DFT results

r²SCAN+rVV10 predicts that the etch step *AlCl + *OH + HF(g) + HF(g) → *AlCl-F + HF(g) + H2O(g) (HF turning OH into H2O, with a second HF as the proton's relay) on surface-chlorinated α-Al2O3(0001) with terminal Cl and bridging OH coverages of 5.1 and 5.1 nm⁻², respectively (1.37 nm² cell) has an interatomic distance between the newly bonded Al and F atoms in the product of 1.81 Å.